O_i in the interfacial region of HfO$_2$ on Si(001), 0.5 Å into the amorphous HfO2 from interface 1, the upper (001) face of Si against HfO2, bonded to 1 Hf + 2 Si at charge 0, bonded to 1 Hf + 1 Si at charge -2 by HSE (remark: one site in one model; its rebonding leaves an atom further out short of a bond) => M$_{tot}$ (spin) for charge state -1 1 Bohr magnetons, shortest bond distance from the O atom, to a neighbouring Si, charge state -1 1.628 Å, intrinsic atomic orbital charge, O atom, q = -1 -0.94 e, largest local magnetic moment by Hirshfeld analysis, on Si, charge state -1 0.40 Bohr magnetons
an N vacancy near the interface of Si3N4 on GaN(1-100), 1.3 Å into the amorphous Si3N4 from interface 2, at a site bonded to 3 Si by HSE (remark: one site in one model) => M$_{tot}$ (spin) for charge state +1 0.00 Bohr magnetons, minimum silicon–silicon separation across the vacancy in the +1 charge state 2.60 Å